First-principles data

[DD-r²SCAN] monoclinic hafnium oxide, nitrogen–carbon defect pair (N_O–C_O), minimum-energy configuration at every charge state (remark: not checked against measurements): transition level above valence band (+3/+2) = 3.24 eV, pressure coefficient of the transition level's height above the valence band (+3/+2) = -11 meV/GPa, pressure coefficient of the transition level's depth below the conduction band (+3/+2) = 19 meV/GPa
[DD-r²SCAN] 3C-silicon carbide, vacancy–phosphorus defect pair (V_C–P_Si), minimum-energy configuration at every charge state (remark: not checked against measurements): transition level above valence band (+2/+1) = 1.28 eV, pressure coefficient of the transition level's height above the valence band (+2/+1) = -4 meV/GPa, pressure coefficient of the transition level's depth below the conduction band (+2/+1) = 2 meV/GPa